Computed values

crystal & symmetry & case & functional & result \\
\hline
GeSi$_{2}$N$_{4}$ & Pm & -1.6% uniaxial strain along [001] & DFT (PBEsol) & maximum distance from Ge to its first-shell neighbors 1.830 Å; average transverse strain 0.481 % \\
Ge$_{5}$C$_{3}$ & Cm & +3% biaxial strain in the (001) plane & DFT (PBEsol) & maximum distance from Ge to its first-shell neighbors 2.415 Å; lattice strain perpendicular to the (001) planes -2.164 % \\
Ni2GeSi & Pmm2 & -1.5% uniaxial strain along [100] & DFT (PBEsol) & maximum distance from Ge to its first-shell neighbors 2.778 Å; average transverse strain 0.562 % \\
ordered IrGe$_{0.5}$Si$_{0.5}$ & P2$_{1}$ & -1.5% biaxial strain in the (001) plane & DFT (PBE) & maximum distance from Ge to its first-shell neighbors 3.063 Å; lattice strain perpendicular to the (001) planes 1.924 % \\
ordered Ge$_{0.25}$Si$_{0.75}$ & C2/m & +1.5% uniaxial strain along [100] & DFT (PBE) & maximum distance from Ge to its first-shell neighbors 2.453 Å; average transverse strain -0.251 % \\
PtNiGe$_{2}$ & Pmc2$_{1}$ & - & DFT (PBE) & maximum distance from Ge to its first-shell neighbors 2.964 Å \\
GeSi$_{2}$O$_{6}$ & C2 & +1.6% biaxial strain in the (100) plane & DFT (PBEsol) & maximum distance from Ge to its first-shell neighbors 1.744 Å; lattice strain perpendicular to the (100) planes -0.779 % \\
Ir$_{2}$Ni$_{2}$SiGe$_{3}$ & Pm & +1% biaxial strain in the (001) plane & DFT (PBEsol) & maximum distance from Ge to its first-shell neighbors 2.864 Å; lattice strain perpendicular to the (001) planes -1.057 % \\
SnGeSSe & Pmc2$_{1}$ & -1% biaxial strain in the (001) plane & rev-vdW-DF2 & maximum distance from Ge to its first-shell neighbors 2.577 Å; lattice strain perpendicular to the (001) planes 0.504 % \\
Ge$_{3}$SO$_{6}$ & Cmcm & at 4 GPa & rev-vdW-DF2 & maximum distance from Ge to its first-shell neighbors 2.236 Å; relative volume change -8.206 % \\
PtNiGeSi & Pmn2$_{1}$ & -0.8% uniaxial strain along [001] & DFT (PBEsol) & maximum distance from Ge to its first-shell neighbors 2.828 Å; average transverse strain 0.269 % \\
MgGeO$_{3}$ & C2/m & -3% biaxial strain in the (001) plane & DFT (PBEsol) & maximum distance from Ge to its first-shell neighbors 1.724 Å; lattice strain perpendicular to the (001) planes 2.701 % \\